Computed values

At the hybrid DFT (HSE06) level, Y3PdIn5 (P-62m) shows a density of states within about 0.4 eV of the Fermi energy of 0.249 states/eV per atom.
At the DFT-PBEsol level, gold replacing copper (site 4 of 4) in rhombohedral CoCu (R3m, No. 160) (dopant: Au, 25%) shows a cell length a of 2.563 Å, a lattice parameter c of 50.01 Å, a ⟨d⟩ from the doped site to its 12 NNs of 2.667 Å and a per-atom volume change ΔV/V0 of 9.138 %.
At the optB88-vdW level, tellurium replacing sulfur in monoclinic Sc4PSe2S (P2/m, No. 10) (site fraction 1/4) shows a density of states within about 0.4 eV of the Fermi energy of 0.494 states/eV per atom.
According to DFT-PBEsol, monoclinic Fe4ZnGa (C2/m, No. 12) has a B0 of 181 GPa.
At the DFT (r2SCAN) level, YGaSe2 (R-3m) shows a cell length a of 4.116 Å and a lattice parameter c of 21.69 Å.
According to mBJ, rhombohedral Rh4Bi3PS4 (R3, No. 146) has an electron band mass of 0.51 m₀.
According to SOGGA, the (110) surface of Ti3TaRu2 (P4/mmm) (4.3 Å film) has a density of states within about 0.2 eV of the Fermi energy of 1.062 states/eV per atom.
According to MACE-MPA-0+D3(BJ) (machine-learned potential), the (100) surface of RbK2OsO4 (I-4m2) (6.3 Å film) has a surface formation energy of 0.67 J/m^2.
According to r2SCAN+D3(BJ), Na substituting for Hf (13-fold site) in Hf3Te2 (I4/mmm) (1 in 15) has a density of states within about 0.4 eV of the Fermi energy of 0.477 states/eV per atom.
At the DFT (r2SCAN) level, the orthorhombic Au3Sn2(010) surface (Fdd2, No. 43) (slab thickness = 3.5 Å) shows a vacuum work function of 4.49 eV.
According to vdW-DF-cx, the tetragonal Ba2MnO4(100) surface (I4/mmm, No. 139) (slab thickness = 9.8 Å) (remark: not the ground state) has a density of states within about 0.2 eV of the Fermi energy of 0.332 states/eV per atom, a spin polarization ratio near the Fermi energy of 98.09 % and a largest local magnetic moment (spin contribution) of 2.815 Bohr magnetons.
According to DFT (LDA), a freestanding sheet of CoCl3 has an ionisation energy of 6.65 eV.